Computed values

crystal & system & method & remark & result \\
\hline
thermal ALD of Ir on Ir(111) from Ir(Me-amd)(CO)2, then chd & doses: 10 Pa for 2 s then 100 Pa for 10 s, with 5 s purges, Me-amd: N,N'-dimethylacetamidinate, chd: 1,3-cyclohexadiene & a mean-field microkinetic model on r2SCAN+rVV10//rev-vdW-DF2 (worse than guessing on published processes) & this model missed its lab check; the model has no sink for the precursor's carbon, so any that stays limits growth; no sign that the precursor is stable; near this end, may be a numerical spike; near this end, a gap in growth may be false, as a full layer can jam in the model & ALD process window, max. temperature (50–400 °C scanned) 125 °C \\
O$_{2}$ adsorbed on Al-terminated γ-TiAl(110) & - & r2SCAN+rVV10//rev-vdW-DF2 & the same calculation in rev-vdW-DF2 missed its lab check; a stray imaginary mode, so a lower structure may lie near; some starts fell apart, so it may be short-lived; the slab's lower magnetic state isn't used & adsorption energy E$_{ads}$ (negative = bound) -1.72 eV; formation energy w.r.t. H$_{2}$O(g) + H$_{2}$(g) 3.25 eV \\
pair of bare Cu(111) and, as its reference, amorphous SiO$_{2}$ with 4.1 OH/nm² & initial uptake of isopropoxodimethylaluminium after the inhibitor acetic acid (100 Pa; a full layer wherever it stays), under 10 Pa of precursor & transition-state theory on optB88-vdW//r2SCAN+rVV10 (no better than guessing on published processes) & r2SCAN+rVV10 missed its lab check on sticking probabilities; first steps on ideal surfaces, not a film's selectivity; one patch of a glass that a learned potential made; the limits are for a further step that takes 1 s or no time; the reference surface relaxed to a lower form; the slab has a lower form; this approach missed its lab check on selectivity; uptake on Cu(111) is rough; uptake on SiO2 may be too low & lower limit of log_10[R$_{uptake}$(Cu(111))/R$_{uptake}$(SiO$_{2}$)] at 150 °C -6.1; upper end of the range of log10(rate on Cu(111) / rate on SiO$_{2}$) for uptake at 150 °C -4.9 \\
layered La-doped Pca2₁ ZrO$_{2}$, La on 12.5% of cation sites filling adjacent cation planes ⊥ b in turn, with compensating vacancies on 3.12% of O sites & relaxed lattice, Zr$_{28}$La$_{4}$O$_{62}$ simulation cell & r2SCAN+rVV10 & - & density 6.043 g cm⁻³; effective phonon frequency of the polar modes 252 cm⁻¹ \\
a-InGaZnO (In:Ga:Zn = 2:2:1) & O atom (bonded to 2 In, 1 Ga and 1 Zn at 1.93 to 2.22 Å), non-defective cell, melt-quench realization 4 & r²SCAN & such values missed their lab check; a learned potential made the glass & ¹⁷O quadrupole coupling C_Q (eQV_zz/h) 3.13 MHz; EFG asymmetry parameter η 0.32 \\
dissociation of adsorbed H$_{2}$ into 2 adsorbed H atoms on Ru(10$\bar{1}$5) & - & optB88-vdW//rev-vdW-DF2 & the same calculation in rev-vdW-DF2 missed its lab check; it probably has a faster way to split & reaction barrier measured from the adsorbed reactant 0.12 eV; apparent activation energy relative to the gas-phase reactant -0.42 eV \\
nitrogen substituting for oxygen in amorphous indium zinc oxide with In:Zn = 1:3 & O site originally coordinated by three Zn at 1.93, 2.02 and 2.03 Å and one In at 2.11 Å & r²SCAN & a learned potential made the glass; not checked against measurements, and a related check on crystals missed; a single hole may be bound too weakly; one site in one model & effective Hubbard correlation energy U of the defect 0.30 eV \\
conversion of adsorbed Mo(NH$_{2}$)F$_{6}$ to adsorbed Mo(HF)(NH)F$_{5}$ on Mo/N-terminated β-Mo$_{2}$N(001) & - & harmonic transition-state theory on rev-vdW-DF2 & this method missed its lab check on barriers; a bond is so stretched that an adsorbate may be little more than its pieces; only an estimate, as no saddle converged & log10(k_−1/s⁻¹), reverse step, T = 300 °C 8.0 \\
removal of one oxygen atom from an isolated ClCO molecule to leave CCl & - & B2GP-PLYP-D3(BJ)//ωB97X-D3(BJ) & not checked against measurements & BDE at 0 K 7.22 eV \\
β-Si$_{3}$N$_{4}$(0001) surface with OH and NH densities of 6.0 and 6.0 nm⁻², respectively & reaction N-H* + MoOF4 → N-MoOF3* + HF, 1.50 nm² surface unit cell & optB88-vdW//r2SCAN+rVV10 & not checked against measurements; other bonds change too; the slab has a lower form & ΔE$_{rxn}$ (separated reactants → separated products) 0.06 eV \\
antipolar Hf$_{0.5}$Zr$_{0.5}$O$_{2}$, orthorhombic, SG 61 (Pbca) & lattice-matched to the polar phase's (001) plane under 0% biaxial strain, own minimum-energy orientation, cation disorder from a single Hf$_{16}$Zr$_{16}$O$_{64}$ SQS & GGA-PBEsol & not checked against measurements & energy relative to the polar orthorhombic Pca2_1 film -13.2 meV per formula unit \\
ZrO$_{2}$, tetragonal, S.G. P42/nmc, 37.5% of cation sites occupied by Sn & no applied stress, one SQS realization with cell contents Zr$_{20}$Sn$_{12}$O$_{64}$ & r²SCAN & the same calculation in r2SCAN+rVV10 missed its lab check; functionals disagree widely & average clamped static dielectric constant 62.7; lowest principal clamped static permittivity ε^S 16.0; intermediate principal component of the static permittivity tensor (clamped) 65.3; greatest principal value of the static relative permittivity tensor at zero strain change 106.9 \\
gas-phase electron-impact dissociative ionization e + Mo(CO)$_{2}$ → Mo(CO)⁺ + CO + 2e & - & CCSD(T)//ωB97X-D3(BJ) & not checked against measurements; a large triples correction; a ground state's spin is unsure & reaction threshold energy from thermochemistry at 0 K 8.02 eV \\
Ga vacancy near the interface of Al2O3 on GaN(0001) & d = 4.2 Å from interface 2 into GaN, (000$\bar{1}$) N-face of GaN abutting Al$_{2}$O$_{3}$, NN: 4 N & HISS & one site in one model; the same calculation in HSE06 missed its lab check & effective U for charge state -1 0.43 eV; effective U for charge state -2 0.38 eV \\
bare Cu(100) & ordered monolayer of the thiol C18H38S (R-SH → RS* + ½ H2, R = octadecyl), 3.94 molecules per nm², 1 per cell & rev-vdW-DF2 & this kind of calculation missed its lab check; without the metal adatoms that real thiolates bind; such tilts were far too large & chain tilt angle from the surface normal 48 deg \\
Σ13(510)[001] STGB in bcc Nb & - & r²SCAN & - & radius of the largest interstitial hole, to the nearest nucleus 2.34 Å \\